Ag5Al (P4/mmm, no. 123), +1.5% uniaxial strain along [100] by DFT-PBEsol (remark: without LO-TO splitting) → top optical phonon 251 cm-1